Computed values

| Formula | Space group | Functional | Result |
|---|---|---|---|
| RhCu$_2$Br$_6$ | C2/m, no. 12 | DFT (r2SCAN) | mean local plus induced spin moment per Cu atom 0.50 Bohr magnetons |
| Mn$_2$HgCs$_3$Cl$_9$ | R$\bar{3}$m, no. 166 | r²SCAN+U+rVV10 | mean local plus induced spin moment per Mn atom 5 Bohr magnetons |
| NiTl$_3$K$_3$F$_8$ | R$\bar{3}$m, no. 166 | r²SCAN+U | mean local plus induced spin moment per Ni atom 2 Bohr magnetons |
| WRb$_2$Cl$_6$ | C2/m, no. 12 | r²SCAN+U+rVV10 | mean local plus induced spin moment per W atom 2 Bohr magnetons |
| MoSnCa$_2$O$_6$ | P2$_1$/c, no. 14 | DFT (r2SCAN) | mean local plus induced spin moment per Mo atom 2 Bohr magnetons |
| Zr$_2$NiNaF$_{11}$ | C2/m, no. 12 | r²SCAN+U | mean local plus induced spin moment per Ni atom 2 Bohr magnetons |
| VTi$_2$AlO$_6$ | P1, no. 1 | r²SCAN+U | mean local plus induced spin moment per V atom 3 Bohr magnetons |
| RbIrHCl6 | Pm | r²SCAN+rVV10 | mean local plus induced spin moment per Ir atom 1 Bohr magnetons |